DFT results

Crystal & Space group & System & Method & Remark & Result \\
\hline
BaZn2AsSb (100) & P4/nmm & 4.8-Å-thick slab & r2SCAN+SOC & - & density of states N(E) averaged over approximately EF ± 0.2 eV 0.321 states/eV per atom \\
Sn2OFBr (110) & Cmme & 10.3-Å-thick slab & HSE06 & - & theoretical bandgap 2.94 eV \\
TaMo2S6 & Cm & sheet, layer count 1 & vdW-DF3-opt2 & doubtful: it includes the strain energy of another functional's geometry & ΔEf -1.03 eV atom⁻¹ \\
InGa2B2P5 (11-20) & R3m & 7.3-Å-thick slab & HSE06 & - & surface energy γ 0.45 J/m2 \\